First-principles data

We ran r2SCAN on orthorhombic YCuSn (space group Pnma) and found that its average Bader charge of Y is 1.63 e, its average Bader charge of Cu is -0.54 e and its average Bader charge of Sn is -1.09 e.
We ran r2SCAN on orthorhombic Pt2Al (space group Pnma) and found that its unscreened free-electron (Drude) plasma energy is 4.18 eV, its smallest principal Drude plasma energy ħω_p is 3.33 eV, its −Re(ε)/Im(ε) at a wavelength of 633 nm is 0.18, its solar absorptance of an opaque sample is 40 %, its T_lum (film thickness 10 nm) is 23 % and its mean imaginary dielectric constant ε₂ due to interband transitions at wavelengths of 800 to 2500 nm is 39.
We ran r2SCAN on orthorhombic ScZr3Pt2 (space group Pmc2_1) and found that its atomic volume is 20.8 Å³ per atom.
We ran r2SCAN on rhombohedral Ta2CAs (space group R3m) and found that its product of resistivity and electron mean free path along the least favourable axis is 10.8 ×10⁻¹⁶ Ω m².
When trigonal GdH3 (space group P-3c1) is calculated with r2SCAN, the electron density-of-states effective mass is 0.49 m0, the conduction-band effective DOS at room temperature is 8.7e+18 cm⁻³, the spacing of the two lowest conduction bands in the spin channel of the CBM is 0.86 eV, the effective mass (holes) is 0.45 m0, the density of states effective mass of holes is 0.46 m0 and the effective density of states in the valence band at room temperature is 7.8e+18 cm⁻³.
When triclinic C11H11NO4 (space group P-1) is calculated with r2SCAN+rVV10, the carbon 2p occupation number per atom is 2.6, the centroid of the occupied C 2p PDOS (E_VBM = 0) is -5.26 eV, the hydrogen 1s occupation number per atom is 0.6, the centroid of the occupied H 1s PDOS (E_VBM = 0) is -6.20 eV, the oxygen 2p occupation number per atom is 4.8 and the centroid of the occupied O 2p PDOS (E_VBM = 0) is -3.68 eV.
We ran r2SCAN+rVV10 on K2TiTeS2 (space group Cmcm) and found that its energy above hull (E_hull) is 0.0 meV atom⁻¹, its cohesion energy is 4.04 eV atom⁻¹, its ρ is 3.12 g cm⁻³ and its formation energy with SOC is -1.465 eV atom⁻¹.
We ran r2SCAN+rVV10 on cubic Fr2PoCl6 (space group Fm-3m) and found that its atomic volume is 32.9 Å³ per atom.